compound	symmetry	case	theory	remark	calculated E_gap [eV]	experiment
V3Rh5	#38	-	r2SCAN+rVV10	-	0.00	-
Ni3W	Pm-3m	-	WC	-	0.00	-
Fe7GaAl4(10-10) surface	#164	film thickness 7.0 Å	HSE	-	0.00	-
VMoTaO6	P-421m	(001) surface, 17.1 Å film	HSE	doubtful	0.28	-
ScHf2Rh4Zn(10-10) surface	#166	film thickness 3.9 Å	HSE12s	-	0.00	-
NbAu2	I4/mmm	(001) surface, 12.1 Å film	HSE	-	0.00	-
Nb2CN(11-20) surface	#194	film thickness 4.7 Å	r2SCAN+SOC	-	0.00	-
ordered LaIn0.5Ga0.5(110) surface	#225	film thickness 10.8 Å	HSE12	-	0.00	-
cubic SRO	#221	-	r²SCAN	-	0.00	SrRuO3 (Pnma): band gap = 0 eV (a metal, no gap)
ordered SrPt4Sb0.5P5.5	#1	-	TASK	-	0.57	-
CdSnWO6	P42nm	(100) surface, 4.8 Å film	HSE	-	4.25	-
NiAu4Cu5	#123	-	HSE	-	0.00	-